Calculated properties

1. Y₂Ag₂Te in Amm2, no. 38: r²SCAN-L volume 26.5 Å³/atom
2. WS3 in P6/mmm: HSE12s+SOC volume 27.1 Å³/atom
3. BaBe₂P₂ in P-3m1, no. 164: GGA-PBEsol volume 18.3 Å³/atom
4. TaCoRh in C2/m, no. 12: LDA volume 13.3 Å³/atom